{"formula": "C2Si3", "sg": "Imm2", "xc": "DFT (PBEsol)", "V/N [A^3/atom]": 12}
{"formula": "YKO2", "sg": "P63/mmc", "xc": "DFT (PBEsol)", "V/N [A^3/atom]": 16}
{"formula": "Sn4ZnSe5", "sg": "I4", "xc": "DFT-LDA", "V/N [A^3/atom]": 25}
{"formula": "Mg8SeSTe6", "sg": "Pm", "case": "+2% uniaxial strain along [010]", "xc": "DFT (PBEsol)", "V/N [A^3/atom]": 31}